With ωB97M-V//ωB97X-D3(BJ), we obtain for gaseous CH3CH2OSi(CH2CH2CH2)(OCH2CH3)2 (remark: not checked against measurements) a first adiabatic ionization energy (cation relaxes to a rearranged structure) of 5.48 eV.

Calculations on gaseous NiOCl (name: chlorooxonickel) with ωB97M-V//ωB97X-D3(BJ) (remark: not checked against measurements; unsure, as CCSD(T) disagrees; spin-contaminated; lacks the spin-orbit correction) yield a first adiabatic ionization energy (cation relaxes to a rearranged structure) of 10.41 eV.